With HSE06 hybrid DFT, we obtain for ScRhCoSi2 (I-4m2) a DOS within ~0.2 eV of EF of 0.268 states/eV per atom.
Calculations on a Ti-for-Hf substitution (Ti_Hf) in ordered Hf0.5Zr0.5N (#187) (1 in every 9 substituted) with SevenNet-l3i5 (machine-learned potential) yield an energy of substitution of 0.53 eV.
Calculations on a (101) slab of SrRuGa (film thickness ~8 Å, plane indexed on the ordered lattice) with HSE06 hybrid DFT (remark: doubtful: this k-mesh is coarse for a metal) yield an E_vac − EF of 3.46 eV.
Calculations on a (010) slab of MgPb2SnSe4 (#12) (10.4 Å thin film) with DFT (PBEsol) (remark: doubtful: the gap is so narrow that the bands may be crossed or inverted) yield a calculated direct band gap of 0.268 eV.
Calculations on the neutral Se vacancy (V_Se) (site 1 of 3) in Ag3BiSe4 (#31) (vs. pure elements, 32 atoms/cell) with r2SCAN meta-GGA (remark: doubtful: a reported test of magnetic order or of stability may not show what is said of it) yield a ΔEf of -0.06 eV.
With r2SCAN meta-GGA, we obtain for CaMg5Se6 (C2/m) a cell volume per atom of 21.4 Å3/atom.
Calculations on Nb9AlB17 (#12) (dopants on nearby sites) with r2SCAN+D3(BJ) (remark: doubtful: it includes the strain energy of another functional's geometry) yield an energy of the pair relative to the two isolated defects of 0.380 eV.
With HSE06 hybrid DFT, we obtain for a (010) slab of V4NiGa (#65) (6.2 Å thin film) an E_vac − EF of 4.74 eV.
With DFT (PBEsol), we obtain for Co substituting for Fe in MnFe3Si4 (R3) (1 in 12) an a-axis lattice constant of 6.244 Å, a unit-cell parameter c of 7.654 Å, an average bond length at the dopant site (13 nearest neighbors) of 2.530 Å and a per-atom volume change ΔV/V0 of -0.045 %.
With HSE06+D3, we obtain for a two-dimensional (2D) nanosheet of 1T-CaI2 (4-layer) a cleavage energy Ecl of 0.12 J m-2.
With r2SCAN meta-GGA, we obtain for Zn4RuO6 (#167) a ρ of 5.924 g/cm3, a mean distance to the closest neighbouring atom of 1.982 Å, an a-axis lattice constant of 9.152 Å, a unit-cell parameter c of 10.63 Å and a mean bond length at the Zn site for 6-fold coordination of 2.274 Å.
With HSEsol, we obtain for YZr3C2S2 (#156) a DOS within ~0.4 eV of EF of 0.249 states/eV per atom.
With PET-OMat-S (machine-learned potential), we obtain for Sb2AsSe2 (#12) (remark: doubtful: it includes the strain energy of another functional's geometry) a ΔHf of -0.14 eV per atom.
With r2SCAN meta-GGA, we obtain for La3CoAl3Sn2 (P31m) an a-axis lattice constant of 7.498 Å and a unit-cell parameter c of 4.504 Å.
With MACE-MPA-0 (machine-learned potential), we obtain for NiCuTe (#216) a Hill shear modulus of 20.47 GPa, an E_VRH of 56.74 GPa, a c11 of 105.0 GPa, a c12 of 71.64 GPa, a c44 of 23.45 GPa and a Poisson's ratio (Voigt–Reuss–Hill average) of 0.386.
With r2SCAN+rVV10, we obtain for a Rh-for-Co substitution (Rh_Co) in L12-ordered CoPt3 (1 in every 8 substituted) (remark: doubtful) an energy of substitution of 0.43 eV.
Calculations on NaRaIrH6 (#216) with HSE06 hybrid DFT yield a calculated direct band gap of 4.559 eV.
Calculations on In2Al3GaTe5Se (#8) with r2SCAN+D3(BJ) yield a hole eff. mass (directional harmonic avg.) of 0.472 mₑ and an E_mix (ref. In2Ga4Te5Se and In2Al4Te5Se, both Cm) of -10.92 meV per atom.
With r2SCAN meta-GGA, we obtain for the neutral Ga vacancy (V_Ga) (site 2 of 3) in Ga3AlNAs3 (#6) (32-atom simulation cell) (remark: doubtful: the moment doesn't fit the electron count, so bands are partly filled on this k-mesh) a total spin moment ms of the cell of 0.777 μB and a maximum local spin moment of 0.132 μB.
Calculations on a (010) slab of MnFeGe (#59) (3.8 Å thin film) with DFT (PBEsol) yield a magnetization M of 1.79 μB/atom.
Calculations on ordered MoS1.75Te0.25 (#156) with HSE06+D3(BJ) yield a calculated largest gap near EF of 0.534 eV and a calculated gap between the highest occupied and lowest unoccupied levels of 0.534 eV.
With r2SCAN meta-GGA, we obtain for a neutral Ge vacancy (site 3 of 3) in Ba2InGa3Ge4 (P-4m2) (30-atom cell) a mean radial displacement of the defect's first coordination shell (positive outward) of -0.265 Å and a maximum displacement of a host atom from its unrelaxed position of 0.500 Å.
Calculations on a (100) slab of K2MnI5 (#107) (4.2 Å thin film) with r2SCAN meta-GGA yield a magnetization M of 0.50 μB/atom.
Calculations on a (100) slab of Cs2SnCl2At2 (#139) (5.6 Å thin film) with r2SCAN meta-GGA yield a γ_surf of 0.12 J m-2.